First-principles data

compound & symmetry & theory & remark & ΔHf [eV atom⁻¹] \\
\hline
Sc₂Sn & P4/nmm & r²SCAN & - & -0.67 \\
Ba₂CaMoO₆ & C2/m & AM05 & doubtful: it includes the strain energy of another functional's geometry & -2.68 \\
Cr2HfTaC2N2 & C2/m & HSE & - & -0.74 \\
NaS₂TaO₇ & Cmcm & MACE-MPA-0+D3(BJ) (machine-learned potential) & - & -2.02 \\
V₂Sn₂S₅Se₃ & Pm & LDA & doubtful: it includes the strain energy of another functional's geometry & -0.62 \\
Ag4Ga4SeSTe6 & Pm & BEEF-vdW & doubtful: it includes the strain energy of another functional's geometry & -0.09 \\
Zn₂Al₃GaTe₈ & C2 & PET-OMAD-S (machine-learned potential) & - & -0.39 \\
Sn₂Zn₃Se₃Te₂ & R3̄m & GGA-PBEsol & - & -0.32 \\
Sr₂Pt₂SiGe₅ & Amm2 & rMS-RPBEl & doubtful: it includes the strain energy of another functional's geometry & -0.65 \\
Nb₄Ga₂BC & P3̄1m & GGA-PBEsol & - & -0.59 \\
In₃Al₂N₂Sb₃ & R3m & GGA-PBEsol & - & 0.12 \\
C₄H₁₀F₄PbS₂ & P2₁/c & rVV10 & - & -0.65 \\
Na₃ClI₂ & Imm2 & HSE & - & -1.55 \\
KNaNb₂Se₆ & Cmm2 & GGA-PBEsol & - & -0.81 \\
Co₂NiIr₂Al₅ & P1̄ & GGA-PBEsol & - & -0.74 \\
Fr₂NiH₄ & I4/mmm & GGA-PBEsol & - & -0.16 \\